{"compound": "ordered Cd₀.₅Zn₀.₅Ga₂O₄", "space_group": "F-43m, cubic", "system": "external pressure of 20 GPa", "method": "DFT-LDA", "calculated minimum direct band gap [eV]": 2.530}
{"compound": "CNNb₂", "space_group": "R-3m, rhombohedral", "system": "ε_[0001] = -0.8%, uniaxial", "method": "WC", "DOS near EF (about ±0.2 eV) [states/eV per atom]": 0.312, "avg. Fermi velocity vF [10⁵ m/s]": 7.212}
{"compound": "PdPt₂", "space_group": "P-3m1, trigonal", "method": "DFT (PBEsol)", "density ρ [g/cm3]": 18.54, "average nearest-neighbor distance ⟨dNN⟩ [Å]": 2.748, "unit-cell parameter a [Å]": 2.753, "lattice parameter c [Å]": 6.773, "average of the 12 shortest interatomic distances from the Pt site [Å]": 2.761}
{"compound": "In3AlO6", "space_group": "R32", "system": "R3 order with 38% unlike pairs", "method": "DFT (PBE)", "calculated VBM–CBM gap [eV]": 1.57}